Computed values

| crystal | case | theory | remark | transition-state energy relative to the gas-phase molecule and pristine glass [eV] | transition-state energy above the molecule's lowest state beside the bond [eV] |
|---|---|---|---|---|---|
| organosilicate glass (SiCOH) with CH3/Si = 1/3 (Si30C10O55H30 model) | reaction Si-O + HBr → Si-Br + H-O of one molecule with one Si-O bond, a single 1.65 Å bond, picked for its low TS energy, between the attacked Si (bound to 3 O, 1 C) and the leaving O (bound to 2 Si, bond angle 122°) | r²SCAN+rVV10 | barely checked against measurements; the glass is a bond-switching model; probably about 0.2 eV too low, to judge by coupled cluster on molecules | 0.74 | 1.17 |